Calculated properties

Crystal & System & Method & Remark & Result \\
\hline
otherwise H-covered Si(001)-2×1, with its top layer of Ge & reaction SiHCl* → Si* + HCl(g) (elimination from an adsorbed fragment; the group's Cl leaves with one of its own H atoms) bridging neighbouring atoms of two dimers in one row (Ge and Ge), 2.36 nm² cell & transition-state theory on HSE06-D3(BJ)//r2SCAN+rVV10 with a ωB97M-V cluster correction & not checked against measurements & log10 of the rate constant of crossing the barrier in s⁻¹ (400 °C) -7.2; log10 of the rate constant of crossing the barrier in s⁻¹ (600 °C) -2.3; log10 of the rate constant of crossing the barrier in s⁻¹ (800 °C) 0.8; log10 of the rate constant of crossing the barrier in s⁻¹ (1000 °C) 2.9 \\
gas-phase reaction SiMe3(StBu) → SiMe3(SH) + Me2C=CH2 & - & PBE0-D3(BJ) & not checked against measurements & reaction enthalpy at 298 K 73.3 kJ/mol; reaction entropy at 298 K and 1 bar 189 J/(mol K) \\
polar orthorhombic Hf0.5Zr0.5O2 (S.G. 29, Pca21), 1.56% O site vacancies, uncompensated & (111)-oriented film, ε = 0% (biaxial), one Hf16Zr16O63 special quasirandom structure, monodomain, x1 along the long cell axis, x3 along P referenced to fluorite & r2SCAN+rVV10 & not checked against measurements & piezoelectric constant d33,f of a clamped film (along its normal) -2.50 pm/V \\
reaction RuCp2* → Ru(Cp)* + (Cp)* on Ru(0001) & - & r2SCAN+rVV10//rev-vdW-DF2 & this method puts whole depositions too far uphill & reaction energy (each species adsorbed separately) -2.42 eV \\